HSE06 predicts that a neutral palladium vacancy (next to 5 Au, 4 Pd and 3 Sc) in Sc₂Pd₅Au₅ (#12) (supercell of 36 atoms) has a density of states N(E) averaged over approximately EF ± 0.4 eV of 0.252 states/eV per atom. r2SCAN gives an oxygen-for-sulfur substitution (next to 1 Cd and 3 Mo) in Chevrel-type Mo₆CdS₈ (1 out of 16) a density of states N(E) averaged over approximately EF ± 0.4 eV of 0.550 states/eV per atom. rMS-RPBEl predicts that Si substituting for Pt in L12 MnPt3 (Pm-3m) (1 in 24) (remark: doubtful) has a density of states N(E) averaged over approximately EF ± 0.4 eV of 0.594 states/eV per atom. r²SCAN+SOC gives Zr₄Ni₇Ge₆ (#229) a density of states N(E) averaged over approximately EF ± 0.4 eV of 0.756 states/eV per atom.